Computed values

When rhombohedral AlF3(10-14) (outermost layer F, subsurface AlF) is calculated with DFT-r2SCAN, the height of occupied surface states above the valence-band maximum (VBM) is 2.09 eV and the half the trace of the surface stress tensor (tensile positive) is -0.3 N/m.